Q: What does r²SCAN give for AlMo2Ge3 [#153]?
A: The density is 8.09 g/cm³, the energy above competing phases is 13 meV/atom, the cohesive energy is 4.61 eV/atom and the states at Fermi level is 0.32 per eV per atom.

Q: What does r2SCAN+rVV10 give for Ni3W [#59]?
A: The magnetic moment is 0.00 μB/atom.

Task: estimate the r2SCAN+rVV10, at 300 K with vibrations result for ZrNb3C4 [R-3m].
Answer: volume at 300 K with vibrations by r2SCAN 11.71 Å³ per atom

Q: What does r2SCAN+rVV10 give for HfSc2N3 [#12] (remark: 100% if the elements aren't told apart)?
A: The share of the equilibrium shape on its main form of face is 67 %.